formula	space group	system	theory	remark	result	observed
ordered ZnSe0.2Te0.8	No. 160	-	DFT (PBE)	-	conduction-band effective mass 0.10 m_0	-
PtNi3Si4	R3	-	DFT (PBE)	-	average DOS within approximately ±0.4 eV of the Fermi level 0.381 states/eV per atom	-
L21 VMn2Al (110) surface	-	d_slab = 6.2 Å	DFT-LDA	doubtful: it includes the strain energy of another functional's geometry	surface energy per unit area 3.1 J/m^2	-
lithium niobate-type TiFeO3	-	substitutional Ge on the Fe site (Ge_Fe), 1 of 8 replaced	LAK	-	theoretical largest energy gap near the Fermi level 0.470 eV; theoretical HOMO-LUMO energy gap ΔEHL 0.371 eV	-
LaYO3 (lanthanum yttriate)	No. 155	(10-10) slab, d_slab = 6.9 Å	r2SCAN meta-GGA	-	surface energy per unit area 1.0 J/m^2	-
MgBe5B4O12	No. 10	-	DFT (PBEsol)	doubtful	conduction-band effective mass 1.52 m_0	-
ordered Si0.5Ge0.5	No. 1	neutral Ge vacancy (V_Ge) (site 2 of 5), simulation box of 30 atoms	r2SCAN meta-GGA	doubtful: a label or description may not fit the structure that was computed	theoretical HOMO-LUMO energy gap ΔEHL 0.000 eV	-
ordered Zr0.5Ti0.5O2 (100) surface	No. 119	d_slab = 3.9 Å	DFT-LDA	doubtful: it includes the strain energy of another functional's geometry	surface energy per unit area 0.8 J/m^2	-
ordered CdS0.8Se0.2 (100) surface	No. 44	d_slab = 6.2 Å	r2SCAN meta-GGA	-	VBM depth below vacuum 6.1 eV	-
HfTa2C3	No. 139	-	DFT-LDA	doubtful: it includes the strain energy of another functional's geometry	enthalpy of formation -0.9 eV atom⁻¹	-
Mg3Ag13	No. 99	-	DFT (PBE)	doubtful	average DOS within approximately ±0.4 eV of the Fermi level 0.232 states/eV per atom	-
Mg2CdZnO4	P3m1	(11-20) surface, 5.1 Å film	HSE06@PBE	-	theoretical smallest valence-to-conduction band gap at the same k-point 3.107 eV	-
Li3As (trilithium arsenide)	No. 221	(111) slab, d_slab = 4.5 Å	RPBE	-	EA 4.0 eV	-
SnO2	P3221	(0001) surface, 8.3 Å film	HSE06 hybrid DFT	-	theoretical smallest valence-to-conduction band gap at the same k-point 3.471 eV	bulk SnO2 (rutile, P42/mnm): band gap = 3.5 eV
HfTi2N3	No. 139	-	DFT (PBE)	-	average DOS within approximately ±0.4 eV of the Fermi level 0.382 states/eV per atom	-
AlB3N2P2 (010) surface	No. 8	d_slab = 7.6 Å	PBE+D3	-	VBM depth below vacuum 5.0 eV	-
thortveitite-type magnesium diarsenate	-	neutral H interstitial (H_i), simulation box of 33 atoms	r2SCAN meta-GGA	-	total spin moment per cell 1 μ_B; maximum spin magnetic moment on a single atom 0.342 μ_B	-
YInGe2O7	No. 5	-	DFT (PBE)	-	cell volume per atom 14 Å³ per atom	-
RuIrSi4	R-3m	(11-20) surface, 7.6 Å film	DFT (PBEsol)	-	average DOS within approximately ±0.2 eV of the Fermi level 0.481 states/eV per atom	-
Nb2C (niobium hemicarbide)	No. 164	(11-20) slab, d_slab = 6.2 Å	DFT (PBEsol)	-	vacuum work function 3.4 eV	-
TeO3 (tellurium(VI) oxide)	No. 62	-	HSE06@PBE	-	theoretical smallest valence-to-conduction band gap at the same k-point 2.449 eV	-
MgZnO2	-	(010) film, about 11 Å thick ({10-10} on the underlying hexagonal axes), with Sn for the outermost Mg	DFT (PBEsol)	-	VBM depth below vacuum 5.5 eV	-
Hf4CN3	No. 221	-	DFT-LDA	-	cell volume per atom 11 Å³ per atom	-
PdNiSi2 (001) surface	No. 4	d_slab = 9.3 Å	r2SCAN meta-GGA	doubtful: it includes the strain energy of another functional's geometry	surface energy per unit area 0.6 J/m^2	-
NbW2MoS8	No. 187	substitutional P on the S site (P_S) (site 1 of 4), 1 of 24 replaced	r2SCAN meta-GGA	doubtful	average DOS within approximately ±0.4 eV of the Fermi level 0.253 states/eV per atom	-
FePt2Hg (110) surface	No. 123	d_slab = 8.1 Å	DFT (PBE)	doubtful: differences from other cells or methods may come from unequal k-meshes, smearings or other settings	maximum spin magnetic moment on a single atom 3.173 μ_B	-
Mo3Se2S4	No. 1	-	PBE+D3(BJ)	-	enthalpy of formation -0.9 eV atom⁻¹	-
ZrTi2SnTe8	No. 10	-	PBE+D3(BJ)	-	average DOS within approximately ±0.4 eV of the Fermi level 0.504 states/eV per atom; G_VRH 18.91 GPa; E_VRH 48.22 GPa; νH 0.275	-
BeAlB	F-43m	(110) surface, 7.0 Å film	PBE+D3(BJ)	-	average DOS within approximately ±0.2 eV of the Fermi level 0.072 states/eV per atom	-
InAlN2	I-42d	(110) surface, 5.0 Å film	PBE+rVV10L	-	VBM depth below vacuum 5.1 eV	-
TaNbO5	No. 12	-	DFT-LDA	-	mixing energy relative to Ta2O5 and Nb2O5 in the Cmmm structure -0.675 meV atom⁻¹	-
BiSbSTe2	No. 12	two-dimensional structure, layer number N = 1	PET-OMat-S+D3(BJ) (machine-learned potential)	-	enthalpy of formation -0.2 eV atom⁻¹	-